Simulation summary

GGA-PBEsol predicts that Ce2N2Se (space group P-3m1, No. 164) (-2% (0001) biaxial strain) has a volume of 18 Å³ per atom.
r²SCAN+D3(BJ)+SOC predicts that GaZnLa (space group Imm2, No. 44) has a volume of 22 Å³ per atom.